Calculated properties

HISS run on O interstitial in 5:1:6 (In:Ga:Zn) amorphous In-Ga-Zn oxide, at a site where it rests at charge 0 as a peroxide ion, with O bonded to Zn at 1.97 Å, Zn at 1.99 Å, and O bonded to In at 2.15 Å, In at 2.24 Å (remark: a learned potential made the glass; not checked against measurements, and a related check on crystals missed; one site in one model) finished: transition level below conduction band (0/-2) = 0.79 eV, transition level above valence band (0/-2) = 2.31 eV
HSE06 run on V_O defect in amorphous In-Ga-Zn oxide, In/Ga/Zn = 1/3/2, mean over 4 sites with 3 Ga around the O site (remark: a learned potential made the glass; not checked against measurements; the RPA puts such levels lower in energy) finished: transition level below conduction band (+2/0) = -0.13 eV, transition level below conduction band (+2/0, after any downhill hop at each charge) = -0.10 eV
HSE06 (relaxed in HSE06) run on hydrogen-occupied oxygen vacancy (one H) in a-In-Ga-Zn-O, metal atomic ratio In:Ga:Zn = 1:2:1, mean over sites (remark: a learned potential made the glass; not checked against measurements; the RPA puts such levels lower in energy; some of its traps are shallow in r2SCAN, and may ionise in a larger cell) finished: transition level below conduction band (+1/-1) = -0.52 eV, transition level below conduction band (+1/-1, after any downhill hop at each charge) = -0.63 eV
HISS run on one N atom replacing one O atom in amorphous Ga-Zn oxide (Ga:Zn atomic ratio 1:5), mean over sites (remark: a learned potential made the glass; not checked against measurements, and a related check on crystals missed) finished: transition level below conduction band (+1/-1) = 1.49 eV, transition level above valence band (+1/-1) = 1.93 eV